First-principles data

Within DFT (r2SCAN), LiPbCl3 [Pm] is found to have a formation energy per atom of -1.62 eV/atom.

rhombohedral Al4BNAs4 [R3m, No. 160] was studied in PET-OMat-S (machine-learned potential) (remark: without LO-TO splitting), where its highest-frequency Γ mode without LO–TO splitting equals 674 1/cm.

Within SOGGA11, LaScS2 [P4/mmm] is found to have a volume per atom of 21.3 Å³/atom.

rhombohedral GaAl3PAs3 [R3m, No. 160] was studied in evGW0@PBEsol, where its computed energy band gap equals 2.02 eV.

rock-salt ScN [Fm-3m] (+3% biaxial strain in the (110) plane) was studied in OFR2, where its electronic density of states near the Fermi level (within about 0.2 eV) equals 0.014 states/eV per atom, its strain energy equals 28.75 meV per atom and its mean biaxial stress (tension positive) equals 13.43 GPa.

Within DFT (r2SCAN), tetragonal BaCaTe2 [P4/mmm, No. 123] is found to have a density ρ of 4.617 g/cm^3, a mean nearest-neighbour (NN) spacing of 3.386 Å, a unit cell dimension a of 4.793 Å, a unit-cell parameter c of 6.772 Å and an average distance from the Ba site to its 6 nearest neighbors of 3.388 Å.

orthorhombic Ca2SbPtN2 [Pmmm, No. 47] was studied in DFT (LDA), where its volume per atom equals 17.3 Å³/atom.

Within DFT (LDA), CaCdAsCl [R-3m] (on the lattice of CaZnAsCl) is found to have a computed energy band gap of 1.18 eV.

cubic Co3Al [Fm-3m, No. 225] was studied in EAM (force field) (remark: without LO-TO splitting), where its highest-frequency Γ mode without LO–TO splitting equals 332 1/cm.

WS2O [P6/mmm] was studied in DFT (LDA), where its volume per atom equals 22.0 Å³/atom.

Within HSE03, tetragonal Sb [I4/mmm, No. 139] is found to have an electronic density of states near the Fermi level (within about 0.2 eV) of 0.605 states/eV per atom and an avg. Fermi velocity v_F of 15.52 10⁵ m/s.

cubic RbKO [F-43m, No. 216] was studied in DD-r2SCANH, where its computed minimum vertical band gap equals 4.703 eV.